Computed values

Bi₂O₃ [No. 1]; r2SCAN; hole mass mh at 3 degrees from [1−11]: 2.4 m0; hole mass mh at 12 degrees from [11−1]: 5.9 m0; hole mass mh at 14 degrees from [1−1−1]: 11 m0
In₂La₆C [No. 225]; r2SCAN; bulk modulus: 41 GPa
Ba2SrLaS4 [P2/m]; r²SCAN+rVV10; barium 5d density of states at the Fermi energy per eV per barium atom: 0.45; strontium 4d density of states at the Fermi energy per eV per strontium atom: 0.21; lanthanum 5d density of states at the Fermi energy per eV per lanthanum atom: 0.67; lanthanum 4f density of states at the Fermi energy per eV per lanthanum atom: 0.091; sulfur 3p density of states at the Fermi energy per eV per sulfur atom: 0.028
RhCoBa₂O₆ [No. 139]; r²SCAN+U (remark: metallic, and in good metals electrons carry most of the heat); B/G: 1.85; vl: 6.07 km s⁻¹; sound velocity vT (shear mode): 3.40 km s⁻¹; Debye velocity: 3.78 km s⁻¹; Debye temperature θD: 481 K; glass limit of κ_lat: 1.3 W/(m·K)